DFT results

LuZrSbO6 [P312] by LDA -> computed minimum vertical band gap 3.069 eV